Simulation summary

When an isolated slab with 6 metal-atom layers built from bulk antipolar Pbca Hf0.5Zr0.5O2 in the (100) orientation (indexed on a 10.0 × 5.2 × 5.1 Å cell, Hf and Zr in alternate planes, with 1 × (O replaced by NH) on each face per 27 Å² cell) is calculated with r2SCAN+rVV10 (remark: not checked against measurements), the ⟨dM–NH⟩ for surface μ_2-NH is 2.15 Å, the average Bader charge per surface NH group with 2 cation neighbors is -1.17 e, the average bond length of 2-fold coordinated surface O is 2.03 Å, the mean Bader charge qB of μ_2-O at the surface is -1.28 e, the average bond length of 3-fold coordinated surface O is 2.10 Å and the mean Bader charge qB of μ_3-O at the surface is -1.33 e.

We ran r2SCAN+rVV10 on a Pca2_1 ZrO2 (100) slab in vacuum (6 cation layers) (polar axis c, with 1 × (O replaced by NH) on each face per 26 Å² cell) (remark: not checked against measurements) and found that its ⟨dM–NH⟩ for surface μ_2-NH is 2.12 Å, its average Bader charge per surface NH group with 2 cation neighbors is -1.17 e, its average bond length of 2-fold coordinated surface O is 2.01 Å, its mean Bader charge qB of μ_2-O at the surface is -1.28 e, its average bond length of 3-fold coordinated surface O is 2.09 Å and its mean Bader charge qB of μ_3-O at the surface is -1.32 e.